Simulation summary

a bilayer of GaSe-type GaInSe2 (Se-In-Ga-Se from the bottom) on GaSe-type GaInSe2 (Se-Ga-In-Se from the bottom) in AbbA AccA stacking, sites lettered from the bottom, anions in capitals | HSE06-D3(BJ) on r2SCAN+rVV10 geometries (remark: not checked against measurements; sensitive to the layer spacing, which this method didn't relax) | energy relative to AbbA BaaB stacking: 113.85 meV per unit cell